Simulation summary

When the gas-phase dissociation CH3CO⁻ → CH2=C=O⁻ + H (parent molecule: acetyl radical) is calculated with ωB97M-V//ωB97X-D3(BJ) (remark: not checked against measurements), the 0 K dissociation energy is 2.49 eV.